Calculated properties

| formula | space group | case | theory | remark | result |
|---|---|---|---|---|---|
| gas-phase dissociative electron attachment e⁻ + SeMe(NHtBu) → Se(NHtBu) + CH3⁻ | - | - | CCSD(T)//ωB97X-D3(BJ) | not checked against measurements | thermochemical threshold energy at 0 K 2.24 eV |
| hexagonal La2O3 | P-3m1 | Al on La's site next to Zr on La's site, charge 0, spin 1/2, about Cs symmetry, nucleus: La with 7 O at 2.40 to 2.65 Å, 4.01 Å from the atom with the most spin, mean of 2 alike | DD-PBE0 on HSE06 geometries | this charge is never the stable one | net spin on the atom (in its Voronoi cell) 0.004 electrons |
| TiN(111) with a mixed O/OH termination (O:OH = 2:1) filling all sites of the next N layer | - | Ti atom (in Cl3Ti; bonded to 3 Cl, and to 3 O of the surface) of the adsorbed product of the step O-H* + TiCl4 → O-TiCl3* + HCl, adsorbed at a surface density of 1.08 × 10¹⁴ per cm² | RPBE ΔSCF on r²SCAN+rVV10 geometries | its lab check passed, but had no case like this; an idealized termination; the product may have lower forms; less sure for a transition metal in a compound | core-level Ti 2p3/2 binding-energy shift (relative to the substrate's own line) 1.26 eV |
| t-HfO2(100) (space group P42/nmc) between N-terminated TiN(111) electrodes in short circuit | - | single-domain abrupt model, 8 cation planes, clamped to the polar phase's lattice, pseudocubic indices, fourfold axis in-plane along the polar phase's long axis, rock-salt TiN strained to the film | LDA on r²SCAN+rVV10 geometries | not checked against measurements; an electrode reconstructed | out-of-plane electric field in the film (magnitude) 0.3 MV/cm |
| zinc-blende AsGa | - | magnesium–oxygen defect pair (Mg_Ga–O_As), charge 0, atom: As with 3 Ga at 2.42 to 2.43 Å and 1 Mg at 2.60 Å, 2.6 Å from the defect | PBEsol ΔSCF on r²SCAN geometries | such values missed their lab check; one k-point can split like atoms by about 0.3 eV | core-level As 3d binding-energy shift (relative to the perfect crystal) -0.45 eV |
| gaseous GaH(OMe)2 | - | name: hydridodimethoxogallium | binary-encounter-Bethe (BEB) theory on G0W0 levels//ωB97X-D3(BJ) | not checked against measurements | total electron-impact ionization cross section at 12 eV 0.378 Å²; total electron-impact ionization cross section at 15 eV 1.44 Å²; total electron-impact ionization cross section at 20 eV 4.12 Å²; total electron-impact ionization cross section at 30 eV 8.12 Å²; total electron-impact ionization cross section at 50 eV 11.8 Å²; total electron-impact ionization cross section at 70 eV 12.9 Å² |
| the reaction 3 RhF6(g) + 17 SiH3Cl(g) → Rh3Si4(s) + 9/2 SiF4(g) + 17/2 SiCl2(g) + 51/2 H2(g) | - | - | CCSD(T) with measured sublimation enthalpies and rev-vdW-DF2's formation energy of the solid | - | reaction enthalpy at 298 K -50.37 eV |
| amorphous Ga-Zn oxide (Ga:Zn = 1:2) | - | Ga atom (bonded to 4 O at 1.83 to 1.88 Å), defect-free, quenched sample 3 | HSE06 on r²SCAN geometries | such values missed their lab check; a learned potential made the glass | quadrupole coupling C_Q of ⁷¹Ga 17.5 MHz |
| BN | F-43m | Cu on B's site, charge +1, spin 3/2, about Td symmetry, nucleus: N with 4 B at 1.55 to 1.57 Å, 3.97 Å from the atom with the most spin, mean of 12 alike | r²SCAN on HSE06 geometries | in a test radical the isotropic part was over 25% off the all-electron value | isotropic ¹⁴N hyperfine coupling a 1.90 MHz; axial ¹⁴N hyperfine coupling b (A∥ = a + 2b) 0.84 MHz |
| amorphous InGaZnO4 with 6.9 OH per nm² | - | band of the antisymmetric C-H stretch of CH3 bonded to C (4 modes per cell) at the reacting site before the step O-H* + O-SiH2(NEt2)* → (O)2SiH2* + HNEt2 (earlier: SiH2(NEt2)2 binds at O-H and loses NEt2 as HNEt2), 1.2 nm² cell | r²SCAN+rVV10 | not checked against measurements; one small patch, and a learned potential made the glass | infrared intensity (per cell, field normal to the surface) 40 km/mol |
| monoclinic HfO2 | - | strontium–vacancy defect pair (Sr_Hf–V_O), lowest-energy configuration for each charge state | DFT-r2SCAN | the supercell may bias an open shell's anisotropy; not checked against measurements | slope of the formation energy with tensile biaxial strain in the (001) plane (charge -1, Fermi level at the valence band top) -188 meV/%; slope of the formation energy with tensile strain under uniaxial stress along [100] (charge -1, Fermi level at the valence band top) -76 meV/% |
| (101) surface of α-cristobalite SiO2 at an initial F coverage of 4.9 nm⁻², after substitution of 2 F for each of 2.5 O atoms per nm² | - | reaction O(surface) + 2 HF(g) → 2 F(surface) + H2O(g), surface unit cell of 1.63 nm² | RPBE//r²SCAN+rVV10 | not checked against measurements | mean reaction energy (from 1.8 per nm² up to this coverage) -0.76 eV |
| pristine C54 TiSi2(001) | - | N atom (bonded to 2 C and Ta, and to Ti of the surface; one of 2 alike) of intact adsorbed Ta(NtBu)(NEt2)3, adsorbed at a surface density of 0.64 × 10¹⁴ per cm² | r²SCAN on r²SCAN+rVV10 geometries | the thin slab distorts; the surface is metastable, as it has a lower form; partly dissociated, with a bond stretched by over 18%; at best metastable, as a reacted form is lower; a bond of the surface opens | Bader charge of N (ground state) -1.28 e; Bader charge of N (with the core hole, counting its charge) -1.20 e; adsorbate's gain of Bader electrons with the core hole (which overstates the charge transfer) 0.63; range of the initial-state N 1s shifts over the like atoms (highest less lowest) 0.10 eV |
| thermal ALD of NiSi on Ni/Si-terminated NiSi(010) (axes b < a < c) from Ni(iPr-amd)2, then SiH3N(CH3)2 | - | doses: 10 Pa for 2 s then 100 Pa for 10 s, with 5 s purges, iPr-amd: N,N'-diisopropylacetamidinate | a mean-field microkinetic model on optB88-vdW//rev-vdW-DF2 (worse than guessing on published processes) | this model missed its lab check; growth from the precursor alone may be false; the precursor already loosens a ligand as it lands; the model has no sink for the precursor's carbon, so any that stays limits growth; self-limited growth, off the film's composition, with solid SiC favoured | net Ni growth per cycle (300 °C) 1.5 atoms/nm²; net Si growth per cycle (300 °C) 3.1 atoms/nm²; net Ni growth per cycle (400 °C) 10 atoms/nm²; net Si growth per cycle (400 °C) 21 atoms/nm² |
| Hf2Si2O5N2 glass | - | reaction Hf-O + H2 → Hf-H + H-O of one molecule with one Hf-O bond, attack on Hf (linked to 6 O, 1 N) with O leaving (linked to 1 Si, 2 Hf, at 98° and 121° to the breaking bond), for one representative linkage of 2.17 Å | transition-state theory on r²SCAN+rVV10 | not checked against measurements; a learned potential made the glass; other bonds change too; the search is unsure in glasses with a metal; includes the molecule's move from another atom, where it may react more easily; the attacked bond doesn't fully break; no tunnelling or back reaction | log10 of the rate constant in s⁻¹ (once the molecule is beside the bond, 400 °C) 1.1; log10 of the rate constant in s⁻¹ (once the molecule is beside the bond, 900 °C) 6.0 |
| Si₂Ge-back-bonded Ge dangling bond near the interface of SiO2 with strain-free Si0.5Ge0.5(001) | - | 0.5 Å into the Si0.5Ge0.5 from interface 2, total charge 0, reaction: Ge-H → bare Ge + H in a nearby bond | HSE06 + transition-state theory with a kT/h prefactor | one path at one site in one model; more than one step, with one saddle converged; this method missed its lab check | log10 of the zero-point-corrected forward rate per second (at 125 °C) -14.9; log10 of the zero-point-corrected forward rate per second (at 400 °C) -3.3 |
| reaction Ru(C2H5)Cp(CO)2* → RuCp(CO)2* + C2H5* on Ru(10-15) precovered with 8.9 O per nm² | - | 1.69 nm² surface supercell | RPBE//rev-vdW-DF2 | the layer has a lower arrangement that the search missed; the program warned about an electronic state; the layer rearranges into a higher form than its reference, and a lower one may exist; the search may have missed a lower arrangement of the layer; it binds differently on the clean surface | energy of the transition state less that on the clean surface, both relative to the gas 0.97 eV |
| amorphous In-Ga-Zn-O (In:Ga:Zn = 2:3:1) | - | O atom (bonded to 2 In, 1 Ga and 1 Zn at 1.87 to 2.24 Å), quenched sample no. 7, free of defects | HSE06 on r²SCAN geometries | such values missed their lab check; a learned potential made the glass | quadrupole coupling C_Q of ¹⁷O 4.23 MHz |
| β-Ga2O3 | C2/m | Al on Ga's site next to Fe on Ga's site, charge 0, spin 5/2, on the Ga site with 6 O at a mean 2.00 Å and the Ga site with 6 O at a mean 2.00 Å, about C1 symmetry, nucleus: Ga with 4 O at 1.83 to 1.86 Å, 3.3 Å from the atom with the most spin | r²SCAN on HSE06 geometries | the isotropic part lacks core polarization; in a test radical the isotropic part was over 25% off the all-electron value | isotropic ⁶⁹Ga hyperfine coupling a 6.39 MHz; axial ⁶⁹Ga hyperfine coupling b (A∥ = a + 2b) 0.79 MHz |
| wurtzite AlN | - | tantalum replacing aluminum, charge +1, spin 1/2, about Cs symmetry, nucleus: Al with 4 N at 1.86 to 1.93 Å, 2.99 Å from the atom with the most spin, mean of 2 alike | DFT-HSE06 | - | quadrupole coupling eQVzz/h of ²⁷Al 7.29 MHz; field-gradient asymmetry η 0.69; net spin on the atom (in its Voronoi cell) 0.009 electrons; net s spin on the atom (in its PAW sphere) 0.001 electrons; net d spin on the atom (in its PAW sphere) 0.002 electrons |
| 2H-Se2W | No. 194 | niobium–oxygen defect pair (Nb_W–O_Se), 2H polytype, at the measured lattice, charge -1, Cs symmetry, local vibrational mode: the 2nd highest of 5 | DFT-r2SCAN | - | harmonic wavenumber 494 cm-1; harmonic wavenumber (¹⁸O in place of ¹⁶O at the defect's O) 467 cm-1 |
| Ni substituted on the Cu sublattice at the Al-terminated θ-CuAl2(001) ‖ O-terminated α-quartz SiO2(0001) coincidence interface | - | solute replacing Cu, d = 2.2 Å from the interface plane, solute density 1/1.08 nm⁻², coincidence cell 3:5, twist 15°, ε(SiO2) = 3.5%, -0.4% | DFT-r2SCAN | not checked against measurements; an idealized interface, with no sites tried inside the SiO2; the partner has distorted | segregation energy from a substitutional site in bulk CuAl2 (negative if bound) -0.28 eV |
| reaction AlH3(N(CH3)3)* → AlH2(N(CH3)3)* + H* on Al/Ir-terminated IrAl(110) precovered with 9.8 F per nm² | - | 1.02 nm² surface supercell | harmonic transition-state theory on RPBE//rev-vdW-DF2 | the surface itself rearranges; a bond is so stretched that an adsorbate may be little more than its pieces; the layer rearranges into a lower form than its reference; it may split as it lands; the layer has a lower arrangement that the search missed; counts from the reactant's rearranged layer; the top may be too high, as its layer is in a higher form than the reactant's; the search may have missed a lower arrangement of the layer; may include a further rebuilding of the surface; may be too fast, as any rise to the separated fragments isn't counted | log10 of the forward rate constant in s⁻¹ (200 °C) 9.1; log10 of the forward rate constant in s⁻¹ (300 °C) 9.8; log10 of the forward rate constant in s⁻¹ (400 °C) 10.3 |
| SnS-type monolayer of SnGeSe2 (Ge and Se above, Sn and Se below) | - | uniform P reversal, clamped lattice, saddle-point structure | r²SCAN+rVV10 | not checked against measurements | shortest Sn-Se distance (Sn with 5 neighbors) 2.66 Å; longest Sn-Se distance (Sn with 5 neighbors) 3.26 Å; shortest Ge-Se distance (Ge with 5 neighbors) 2.48 Å; longest Ge-Se distance (Ge with 5 neighbors) 3.34 Å |
| gaseous Be2Cl4, the dimer of BeCl2 | - | from the solid, SG I41/acd, 16 formula units in the primitive cell | rev-vdW-DF2 | - | dipole moment 0.00 D; lowest harmonic wavenumber 34 cm-1 |
| β-phase Si3N4 (0001) surface with areal densities of 6.0 NH2/nm² and 6.0 NH/nm² | - | band of the C-C stretch of CH3 bonded to C (mixed with the rock of CH3 bonded to C; skeletal bend at C bonded to three C and N; the highest in wavenumber of 3 such; 4 modes per cell) at the reacting site after the step N-H* + Mo(NtBu)2(NMe2)2 → N-Mo(NtBu)2(NMe2)* + HNMe2, 1.5 nm² supercell | r²SCAN+rVV10 | such values missed their lab check in r2SCAN+rVV10; the product may have lower forms | harmonic wavenumber (intensity-weighted mean) 1227 cm-1; harmonic wavenumber with D in place of H 1192 cm-1 |
| V_Si defect in the near-interface region of SiO2-on-Si0.75Ge0.25(110) with Si0.75Ge0.25 pseudomorphically strained to Si | - | distance into Si0.75Ge0.25 from interface 1: 8.7 Å, first coordination shell of 3 Ge and 1 Si | DFT-r2SCAN | one site in one model; one charge is only metastable; not converged with the cell's size; the same calculation in HSE06 missed its lab check | transition level above valence band of Si0.75Ge0.25 (+2/+1) -0.44 eV; transition level above valence band of Si0.75Ge0.25 (+1/0) -0.28 eV |
| amorphous In-Ga-O with In:Ga = 1:1 | - | O atom (bonded to 3 In and 1 Ga at 1.85 to 2.42 Å), quenched sample no. 5, free of defects | HSE06 on r²SCAN geometries | such values missed their lab check; a learned potential made the glass | quadrupole coupling C_Q of ¹⁷O -2.28 MHz |
| outward diffusion of P at the Si-terminated CoSi2(111) surface | - | 2.0 P atoms/nm², from its most stable site 2.58 to 5.16 Å deep to that up to 2.58 Å deep | r²SCAN+rVV10 on rescaled rev-vdW-DF2 geometries | not checked against measurements; the thin clean slab is slightly more stable with its upper planes slid; metastable, as a structure with a displaced host atom lies over 1 eV lower; a whole plane shifted sideways, so it may depend on the slab's size; the saddle leads to a state with a displaced host atom; not the effective barrier, as the route passes a lower minimum that would trap the atom | energy of the saddle point relative to the starting site (without zero-point energy) 0.62 eV |
| the reaction RhH(PF3)4* → Rh(PF3)4* + H* on Rh(111) precovered with 1.9 PF3 per nm² | - | 1.57 nm² cell | rev-vdW-DF2 | - | Rh-H distance in the transition state (breaking bond) 2.41 Å; magnitude of the transition state's imaginary frequency (rigid slab) 386 cm-1; net Bader charge on the adsorbate in the transition state -0.46 e; zero-point correction to the forward barrier -0.05 eV |
| Si2H6* → SiH3SiH2* + H* on Si-terminated PtSi(011) (b < a < c) with 15.8 Si nm⁻² preadsorbed | - | 1.58 nm² surface supercell | rev-vdW-DF2 | this method missed its lab check on clean surfaces' barriers; the search may have missed a lower arrangement of the layer | activation barrier from the adsorbed reactant 0.66 eV; energy of the transition state relative to the gas-phase reactant 0.24 eV |
| Al3GaP4 | No. 215 | germanium replacing aluminum, chemically ordered alloy, growth conditions giving the lowest formation energy, Δμ(Ge) = 0 eV, Δμ(Al) = -1.45 eV with respect to elemental Ge and Al | r²SCAN with HSE06 band edges | not checked against measurements | formation energy with Fermi level at valence band top (charge +1) -1.17 eV; formation energy with Fermi level in mid gap -0.01 eV |